Computed values

Sc4C3 (I-43d) by rev-vdW-DF2 (remark: not checked against measurements) -> Gf at 200 °C (harmonic phonon calculation) -0.617 eV atom⁻¹, Gf at 300 °C (harmonic phonon calculation) -0.616 eV atom⁻¹, Gf at 400 °C (harmonic phonon calculation) -0.615 eV atom⁻¹
discandium carbide (Sc2C) (No. 164) by optB88-vdW//rev-vdW-DF2 (remark: not checked against measurements) -> Gf at 200 °C (harmonic phonon calculation) -0.520 eV atom⁻¹, Gf at 300 °C (harmonic phonon calculation) -0.518 eV atom⁻¹, Gf at 400 °C (harmonic phonon calculation) -0.516 eV atom⁻¹